Ti(HBr)(NH2)Br2(a) → Ti(NH2)Br2(a) + HBr(a), TiN(100), N/Ti termination | harmonic transition-state theory on optB88-vdW//rev-vdW-DF2 (remark: the same calculation in rev-vdW-DF2 missed its lab check on barriers; freeing the products takes more than this barrier; only an estimate, as no saddle converged; a reactant or product has no intact minimum) | log10 of the forward rate constant in s⁻¹ (200 °C) 10.8 | log10 of the forward rate constant in s⁻¹ (300 °C) 11.2 | log10 of the forward rate constant in s⁻¹ (400 °C) 11.4
BHOH(ads) → BOH(ads) + H(ads) on the Mo(111) surface | harmonic transition-state theory on r2SCAN+rVV10//rev-vdW-DF2 (remark: the same calculation in rev-vdW-DF2 missed its lab check on barriers) | log10 of the forward rate constant in s⁻¹ (200 °C) 11.2 | log10 of the forward rate constant in s⁻¹ (300 °C) 11.5 | log10 of the forward rate constant in s⁻¹ (400 °C) 11.8 | log10 of the backward rate constant in s⁻¹ (300 °C, per site at unit coverages) 10.1
SiIN(CH3)2* → SiN(CH3)2* + I* on Si-terminated HfSi(210) (b < c < a) | harmonic transition-state theory on rev-vdW-DF2 (remark: this method missed its lab check on barriers; no saddle was found on the path) | log10 of the forward rate constant in s⁻¹ (200 °C) 11.2 | log10 of the forward rate constant in s⁻¹ (300 °C) 11.6 | log10 of the forward rate constant in s⁻¹ (400 °C) 11.9 | log10 of the backward rate constant in s⁻¹ (300 °C, per site at unit coverages) 10.3
reaction AlH(N(CH3)2)2* → AlH(N(CH3)2)* + N(CH3)2* on Al-terminated Al3Ti(110) | harmonic transition-state theory on RPBE//rev-vdW-DF2 | log10 of the forward rate constant in s⁻¹ (200 °C) 4.4 | log10 of the forward rate constant in s⁻¹ (300 °C) 6.1 | log10 of the forward rate constant in s⁻¹ (400 °C) 7.3 | log10 of the backward rate constant in s⁻¹ (300 °C, per site at unit coverages) 6.7 | log10 of the reaction probability per collision from the gas (300 °C) -1.1
reaction NiCp2* → Ni(Cp)* + (Cp)* on Ni/Si-terminated NiSi(111) | harmonic transition-state theory on rev-vdW-DF2 (remark: this method missed its lab check on barriers; the saddle has no imaginary mode on a rigid slab; the saddle is mainly another motion than the bond's breaking) | log10 of the forward rate constant in s⁻¹ (200 °C) -0.7 | log10 of the forward rate constant in s⁻¹ (300 °C) 1.7 | log10 of the forward rate constant in s⁻¹ (400 °C) 3.4 | log10 of the backward rate constant in s⁻¹ (300 °C, per site at unit coverages) -21.0 | log10 of the reaction probability per collision from the gas (300 °C) -1.0
CF3C(O)2CHC(O)O(ads) → CF3C(O)2CHCO(ads) + O(ads) on the Cu(111) surface | harmonic transition-state theory on r2SCAN+rVV10//rev-vdW-DF2 (remark: the same calculation in rev-vdW-DF2 missed its lab check on barriers) | log10 of the forward rate constant in s⁻¹ (200 °C) 4.2 | log10 of the forward rate constant in s⁻¹ (300 °C) 5.9 | log10 of the forward rate constant in s⁻¹ (400 °C) 7.0 | log10 of the backward rate constant in s⁻¹ (300 °C, per site at unit coverages) 8.8
C2H4* dissociation to 2 CH2* on Ru(0001) | harmonic transition-state theory on r2SCAN+rVV10//rev-vdW-DF2 (remark: the same calculation in rev-vdW-DF2 missed its lab check on barriers) | log10 of the forward rate constant in s⁻¹ (200 °C) 3.3 | log10 of the forward rate constant in s⁻¹ (300 °C) 5.1 | log10 of the forward rate constant in s⁻¹ (400 °C) 6.3 | log10 of the backward rate constant in s⁻¹ (300 °C, per site at unit coverages) 2.1 | log10 of the reaction probability per collision from the gas (300 °C) 0.0
cyclo[CCCH2CH2CCHCH2CH]* → cyclo[CCCH2CHCCHCH2CH]* + H* on Ir(111) | harmonic transition-state theory on RPBE//rev-vdW-DF2 | log10 of the forward rate constant in s⁻¹ (200 °C) 5.4 | log10 of the forward rate constant in s⁻¹ (300 °C) 6.7 | log10 of the forward rate constant in s⁻¹ (400 °C) 7.7 | log10 of the backward rate constant in s⁻¹ (300 °C, per site at unit coverages) 7.1
SiBr2N(CH3)2* → N(CH3)2* + SiBr2* on Si-terminated tetragonal MoSi2(112) | harmonic transition-state theory on rev-vdW-DF2 (remark: this method missed its lab check on barriers) | log10 of the forward rate constant in s⁻¹ (200 °C) 10.4 | log10 of the forward rate constant in s⁻¹ (300 °C) 10.9 | log10 of the forward rate constant in s⁻¹ (400 °C) 11.3 | log10 of the backward rate constant in s⁻¹ (300 °C, per site at unit coverages) 10.4
transfer of CH2CHCH from adsorbed Rh(CH2CHCH) to the Rh(211) surface, leaving a Rh adatom | harmonic transition-state theory on RPBE//rev-vdW-DF2 (remark: the saddle has no imaginary mode on a rigid slab) | log10 of the forward rate constant in s⁻¹ (200 °C) 7.9 | log10 of the forward rate constant in s⁻¹ (300 °C) 8.7 | log10 of the forward rate constant in s⁻¹ (400 °C) 9.3 | log10 of the backward rate constant in s⁻¹ (300 °C, per site at unit coverages) 11.5
*SiH3 → *SiH2 + *H on NbSi2(10-12) (Si-terminated) | harmonic transition-state theory on r2SCAN+rVV10//rev-vdW-DF2 (remark: the same calculation in rev-vdW-DF2 missed its lab check on barriers) | log10 of the forward rate constant in s⁻¹ (200 °C) 11.9 | log10 of the forward rate constant in s⁻¹ (300 °C) 12.1 | log10 of the forward rate constant in s⁻¹ (400 °C) 12.3 | log10 of the backward rate constant in s⁻¹ (300 °C, per site at unit coverages) 8.2
the reaction CH3C(C)CH* → CH3CC* + CH* on Si-terminated Mo5Si3(110) | harmonic transition-state theory on RPBE//rev-vdW-DF2 | log10 of the forward rate constant in s⁻¹ (200 °C) 4.7 | log10 of the forward rate constant in s⁻¹ (300 °C) 6.1 | log10 of the forward rate constant in s⁻¹ (400 °C) 7.1 | log10 of the backward rate constant in s⁻¹ (300 °C, per site at unit coverages) 4.4